Calculated properties

Formula & Symmetry & System & Theory & Remark & e²qQ/h of ²⁷Al [MHz] & Voronoi spin population of the atom [electrons] \\
\hline
wurtzite AlN & P63mc & Ge on Al's site next to interstitial H, charge +1, spin 1/2, about Cs symmetry, nucleus: Al with 4 N at 1.87 to 1.92 Å, 4.04 Å from the atom with the most spin, mean of 2 alike & DD-PBE0 on HSE06 geometries & this charge is never the stable one & 3.89 & 0.008 \\
α-Al2O3 & R-3c, No. 167 & (Zr(Al)–Hf(Al)) defect complex, charge +1, spin 1/2, about C3 symmetry, nucleus: Al with 6 O at 1.83 to 2.01 Å, 3.49 Å from the atom with the most spin, mean of 3 alike & r2SCAN on HSE06 geometries & - & -3.82 & 0.001 \\